First-principles data

According to transition-state theory on optB88-vdW//r2SCAN+rVV10, HfCl4 adsorbed on a full inhibitor layer of phenylphosphonic acid (bound by PhPO3H2 + OH* → PC6H6O3* + H2O; 3.4 per nm²) on amorphous SiO2 with 4.1 OH per nm² (1.45 nm² cell, gas at 10 Pa) (remark: not checked against measurements; one patch of a glass that a learned potential made; the slab has a lower form; with estimated vibrations) has a common logarithm of the fraction of sites occupied by the intact molecule at equilibrium at 250 °C, disregarding reactions of -0.1.

At the transition-state theory on rev-vdW-DF2//r2SCAN+rVV10 level, RuO4 adsorbed on OH/H-terminated Si(100)-(2×1) (one of each per dimer, all OH on the same side of the dimer row) (at a gas pressure of 10 Pa, in a 1.18 nm² simulation cell) (remark: not checked against measurements; a lower, reacted state exists; an electron probably moves on adsorption) shows a common logarithm of the fraction of sites occupied by the intact molecule at equilibrium at 250 °C, disregarding reactions of -6.0.

According to transition-state theory on r2SCAN+rVV10, Mo(CO)6 adsorbed on a full inhibitor layer of hexanethiol (bound by HexSH → C6H13S* + ½ H2; 5.6 per nm²) on clean (100)-oriented TiN surface (at a gas pressure of 10 Pa, in a 1.78 nm² simulation cell) (remark: not checked against measurements; its electronic state is in doubt; with estimated vibrations) has a common logarithm of the fraction of sites occupied by the intact molecule at equilibrium at 250 °C, disregarding reactions of -10.4.

According to transition-state theory on rev-vdW-DF2//r2SCAN+rVV10, NH3 adsorbed on a full inhibitor layer of butanethiol (bound by BuSH → C4H9S* + ½ H2; 6.1 per nm²) on bare W(110) (1.48 nm² cell, gas at 10 Pa) (remark: r2SCAN+rVV10 missed its lab check on layers' densities and losses; includes a rearrangement of the surface) has a common logarithm of the fraction of sites occupied by the intact molecule at equilibrium at 250 °C, disregarding reactions of -12.4.